Simulation summary

[r2SCAN+U] weberite-type Ag2MgFeF7: bulk elastic modulus = 79 GPa
[r2SCAN meta-GGA] C4 Si1 V6 (Cmcm): bulk elastic modulus = 253 GPa
[r2SCAN meta-GGA] Cu3Ga4Se8 (P-4): bulk elastic modulus = 56 GPa
[r2SCAN meta-GGA] Pd12 Sc3 Ta1 (P4/mmm): bulk elastic modulus = 173 GPa
[r2SCAN meta-GGA] Cr2 O8 Zr1 (Pmn2_1): bulk elastic modulus = 28 GPa
[r2SCAN meta-GGA] Bi1 S3 Sc1 (R3c): bulk elastic modulus = 63 GPa
[r2SCAN meta-GGA] Sc1 Ti3 Zn4 (P4/mmm): bulk elastic modulus = 104 GPa
[r2SCAN meta-GGA] Ca2 Ga1 O6 Sb1 (P2_1/c): bulk elastic modulus = 175 GPa
[r2SCAN meta-GGA] CsMoF7 (Pa-3): bulk elastic modulus = 16 GPa
[r2SCAN meta-GGA] Al1 Ca4 P1 (P2/c): bulk elastic modulus = 27 GPa
[r2SCAN meta-GGA] Cr1 V1 W2 (P4/mmm): bulk elastic modulus = 281 GPa
[r2SCAN meta-GGA] Fe3 V1 (Fm-3m): bulk elastic modulus = 154 GPa
[r2SCAN meta-GGA] Y6As2PSe3 (C2/m): bulk elastic modulus = 82 GPa
[r2SCAN meta-GGA] Ni6SnSe2 (I4mm): bulk elastic modulus = 129 GPa
[r2SCAN meta-GGA] Al2 Ca5 Ge2 N8 (Pbcn): bulk elastic modulus = 128 GPa
[r2SCAN+rVV10] C9H7N7 (Pc): bulk elastic modulus = 19 GPa